Computed values

When GdReCo (No. 74) is calculated with r2SCAN meta-GGA, the maximum local magnetic moment is 7.24 Bohr magnetons, the volume magnetization μ<sub>0M</sub> is 1.23 T, the absolute spin polarisation at the Fermi level is 28 % and the ferromagnetic stabilization energy relative to the lowest competing magnetic order is -104 meV per magnetic atom.

We ran r2SCAN meta-GGA on RbMn<sub>4</sub>O<sub>8</sub> (No. 10) (remark: the magnetic order is undecided) and found that its maximum local magnetic moment is 3.16 Bohr magnetons, its volume magnetization μ<sub>0M</sub> is 0.08 T and its ferromagnetic stabilization energy relative to the lowest competing magnetic order is -24 meV per magnetic atom.